DFT results

SiHCl on the Mo/Si-terminated (110) surface of tetragonal MoSi2; rev-vdW-DF2 (remark: some starts fell apart, so it may be short-lived); shortest bond from adsorbate Si to surface Si: 2.27 Å; shortest bond from adsorbate Si to surface Mo: 2.60 Å; shortest bond from adsorbate H to surface Mo: 1.84 Å; Si-H bond length within the adsorbate: 1.79 Å; Si-Cl bond length within the adsorbate: 2.07 Å